Formula  Space group  System  Method  Remark  Result  lab value
ZrTa<sub>2</sub>Al<sub>4</sub>  I4/mmm  -  PET-OMat-S (machine-learned potential)  -  lowest optical-branch frequency at the BZ center (negative for an imaginary mode) 113.6 cm⁻¹  -
Ga<sub>5</sub>Al<sub>3</sub>P<sub>3</sub>As<sub>5</sub>  P3m1  In at the Ga position (In<sub>Ga</sub>) (site 1 of 5), 1 of 15 replaced  r2SCAN+D3(BJ)  -  substitutional energy 0.19 eV  -
NiBi2O6  Pnnm  -  r²SCAN  -  unit-cell edge length a 5.298 Å; unit cell dimension b 5.572 Å; c-axis length 8.451 Å  -
SrPdSi<sub>3</sub>(1 0 0) slab  I4mm  4.3 Å slab  optPBE-vdW  doubtful  vacuum work function 4.00 eV  -
Ti3W2Zn  -  (110) film, about 9 Å thick, with Hf for the outermost Ti  GGA-PBEsol  -  vacuum work function 4.50 eV  -
NiCuGa<sub>4</sub>  Fmmm  Li at the Ni position (Li<sub>Ni</sub>), 1 of 4 replaced  r²SCAN  doubtful: the k-mesh, or the interpolation on it, may be too coarse  unit-cell edge length a 8.366 Å; unit cell dimension b 8.388 Å; c-axis length 10.12 Å  -
L12 Pt<sub>3</sub>Al  -  Pd at the Pt position (Pd<sub>Pt</sub>), 1 of 24 replaced  GGA-PBEsol  -  N(E) within ~0.4 eV of E<sub>F</sub> 0.602 states/eV per atom  -
CsTaP₂O₈  C2/m, monoclinic  substitutional nitrogen on the oxygen site (site 2 of 3), 1 out of 24  SevenNet-l3i5 (machine-learned potential)  -  substitutional energy 5.13 eV  -
GeSeTe  Pmm2  sheet, 5-layer  HSE06+D3(BJ)  -  computed E<sub>gap</sub> 0.00 eV  -
YSc4AlN6  P3m1  neutral Y vacancy, 48-atom cell, from the pure elements  LDA  doubtful: it includes the strain energy of another functional's geometry  formation energy 8.65 eV  -
RbSeS<sub>2</sub>  P1  -  optB88-vdW  -  V/N 30.0 Å³ per atom  -
EuCuAuGe<sub>2</sub>  F222  -  SevenNet-l3i5 (machine-learned potential)  -  V/N 19.8 Å³ per atom  -
ScRuPtSn  I-4m2  Sb at the Sn position (Sb<sub>Sn</sub>), 1 of 8 replaced  HSE12  -  N(E) within ~0.4 eV of E<sub>F</sub> 0.206 states/eV per atom  -
MoCuAl<sub>4</sub>  I4/mmm  Ge at the Al position (Ge<sub>Al</sub>), 1 of 16 replaced  LDA  -  N(E) within ~0.4 eV of E<sub>F</sub> 0.213 states/eV per atom  -
CdSiP<sub>2</sub>  I-42d  -  B3LYP  -  computed largest energy gap near the Fermi level 2.678 eV; computed ε(lowest unoccupied) − ε(highest occupied) 2.678 eV  band gap 2.2 eV
NbW<sub>3</sub>S<sub>3</sub>Se<sub>5</sub>  Pm  neutral S vacancy (V<sub>S</sub>) (site 2 of 3), 24-atom supercell  MS-PBEl  -  N(E) within ~0.4 eV of E<sub>F</sub> 0.320 states/eV per atom  -
SnPt3S4Se4  P3m1  neutral Sn-on-Pt antisite (site 2 of 3), 36-atom cell, from the pure elements  HSE06+D3(BJ)  doubtful: it includes the strain energy of another functional's geometry  formation energy -0.17 eV  -
La3CuSiS7  P63  Te substituting for S (site 2 of 3), 1 in 14  r2SCAN0  -  computed largest energy gap near the Fermi level 3.374 eV; computed ε(lowest unoccupied) − ε(highest occupied) 3.374 eV  -
FrKCl<sub>2</sub>(11-20) slab  R-3m  9.3 Å slab  r²SCAN  -  CBM depth below vacuum 1.09 eV  -
ZrBrCl  -  Se at the Cl position (Se<sub>Cl</sub>) in a sheet, 25% Se doping  HISS  doubtful  ionization potential 5.09 eV  -
MgBeSe<sub>2</sub>(0 1 0) slab  Cm  9.6 Å slab  HSE06  -  computed E<sub>gap</sub> 3.58 eV  -
PtAu<sub>4</sub>Ag<sub>4</sub>(0 0 1) slab  I4/mmm  4.1 Å slab  GGA-PBEsol  -  specific surface energy 1.26 J/m²  -
CoNiPt<sub>2</sub>  P-1  -  r²SCAN  -  V/N 13.2 Å³ per atom  -
BaSc<sub>2</sub>S<sub>3</sub>(11-20) slab  P-3m1  7.6 Å slab  HSE06  doubtful: it includes the strain energy of another functional's geometry  specific surface energy 0.76 J/m²  -